{"compound": "Na2ZnP2O7", "space_group": "P42/mnm", "method": "HSE06", "theoretical Eg (direct) [eV]": 6.11, "theoretical band gap including spin-orbit coupling [eV]": 6.10}
{"compound": "CsNaHg2I6", "space_group": "R-3", "method": "r2SCAN+rVV10", "shortest Hg–I distance [Å]": 2.74, "shortest Na–I distance [Å]": 3.15, "shortest Cs–I distance [Å]": 3.80}
{"compound": "IrBi3", "space_group": "Im-3", "method": "r2SCAN+rVV10", "ωp [eV]": 0.86, "rms Fermi velocity ⟨v_F²⟩^(1/2) [×10⁵ m/s]": 4.09, "resistivity–mean free path product (ρλ) [×10⁻¹⁶ Ω m²]": 309}
{"compound": "cubic perovskite AgMgF3", "space_group": "Pm-3m", "method": "HSE06", "theoretical band-gap energy [eV]": 4.24}